## AgTl₂KH₄ in Imm2, #44
WC results
remark: doubtful: the cell and its end members may not have kept one structure
energy of mixing from Tl3AgH4 and K3AgH4 in the Imm2 structure: -9.303 meV/atom

## AgTlK₂H₄ in Imm2, #44
PET-MAD-S 1.6 (machine-learned potential) results
remark: doubtful: the cell and its end members may not have kept one structure
energy of mixing from Tl3AgH4 and K3AgH4 in the Imm2 structure: -116.3 meV/atom